Calculations on TbMn8Ge3 (C2/c) with DFT (PBE) yield a cell length a of 6.575 angstrom, a unit-cell parameter b of 14.36 angstrom, a c lattice constant of 7.636 angstrom and a β angle of the conventional unit cell of 113.2 deg.
With PET-OMat-S (machine-learned potential), we obtain for InGaAlP3 (P3m1) (+2% (0001) biaxial strain) an elastic strain energy of 8.307 meV per atom and an average in-plane stress (σxx + σyy)/2 (tensile > 0) of 2.856 GPa.
Calculations on ordered AlP0.75Sb0.25 (Cm) with r2SCAN meta-GGA (remark: doubtful) yield a me* of 0.33 m_e.
With DFT (PBE), we obtain for TiTaRuAg (F-43m) (external pressure of 2 GPa) a density of electronic states g(E) within roughly 0.2 eV on either side of the Fermi level of 0.890 states/eV per atom and an average band velocity magnitude at EF of 2.513 10⁵ m/s.
Experiment gives GeO2 (rutile, P42/mnm) a bulk modulus of 265 GPa (single crystal, isothermal, K' assumed 4, diamond anvil cell XRD). Calculations on GeO2 (P41212) with DFT-LDA yield a bulk modulus of 20 GPa.
Calculations on B4N3P (Cm) with GFN1-xTB (tight binding) yield an isotropic aggregate VP of 13.58 km/s, a S-wave velocity of the polycrystalline material of 8.488 km/s and a ΘD (elastic) of 1427 K.
With HSE06 hybrid DFT, we obtain for skutterudite IrSb3 (-0.8% uniaxial strain parallel to [111]) a calculated Eg (direct) of 0.702 eV.
Calculations on HgSiNAs (P3m1) with MACE-MPA-0 (machine-learned potential) yield a ΔEf of 0.15 eV atom⁻¹.
Calculations on Ge2Si2C (R3m) (-1% biaxial strain in the (0001) plane) with DFT (PBEsol) yield an atomic volume of 16.7 A^3/atom.
With Vashishta (force field), we obtain for alpha-quartz SiO2 (P3121) a min. optical phonon freq. at Γ (imag. as negative) of 114.2 1/cm.
Calculations on AgCu2Sn (P-6m2) (-0.8% (0001) biaxial strain) with r2SCAN meta-GGA yield an atomic volume of 17.6 A^3/atom.
With optB88-vdW, we obtain for cubic perovskite KCaCl3 a me* of 0.45 m_e.
With HSE06 hybrid DFT, we obtain for In2Ga2SSe3 (P3m1) a calculated Eg (direct) of 1.395 eV.
Calculations on ordered Cd0.25Hg0.25Zn0.5S (P3m1) with PBEsol0 yield a calculated Eg (direct) of 2.175 eV.
With PBE0, we obtain for ordered Cd0.5Zn0.5O (P3m1) ([0001]–[1-100] shear strain: +4.5%) a calculated Eg (direct) of 1.948 eV.
Calculations on AuSi2N3 (Cmc21) (-1.2% (100) biaxial strain) with r2SCAN meta-GGA (remark: doubtful) yield a reciprocal of the direction-averaged inverse hole effective mass of 1.762 m_e.
With PET-MAD-S 1.6 (machine-learned potential), we obtain for Pd5InSn (R3m) an atomic volume of 17.5 A^3/atom.
With HSE06@PBE, we obtain for a 2D sheet of Sn2NBr (in-plane uniaxial ε = -0.8%, ⊥ shortest lattice translation) a calculated bandgap energy of 1.07 eV.
Calculations on Nb2Sn2S5Se3 (Cm) with DFT-LDA (remark: doubtful: the average over energy may be far from the value at the Fermi level itself, and can even change the other way) yield a density of electronic states g(E) within roughly 0.4 eV on either side of the Fermi level of 0.375 states/eV per atom.
With SevenNet-l3i5 (machine-learned potential), we obtain for ordered Hf0.5Zr0.5N (P4/mmm) (+3% (001) biaxial strain) an atomic volume of 12.5 A^3/atom.
Calculations on Hg3Se2 (P-421m) with DFT (PBEsol) yield a density ρ of 9.469 g cm⁻³, an avg. NN distance rNN of 2.712 angstrom, a cell length a of 8.021 angstrom, a c lattice constant of 4.142 angstrom and a mean first-shell distance ⟨R⟩ for the Hg site of 3.129 angstrom.
Calculations on PbTiO2S (P4mm) (at 10 GPa) with DFT (PBE) (remark: doubtful) yield a me* of 0.76 m_e.
Calculations on K2HgAs (P63/mmc) with LAK yield a density of electronic states g(E) within roughly 0.2 eV on either side of the Fermi level of 0.657 states/eV per atom.
With LDA (VWN), we obtain for cubic Ni4N (+0.5% (110) biaxial strain) a total magnetic moment per atom of 0.24 Bohr magnetons per atom.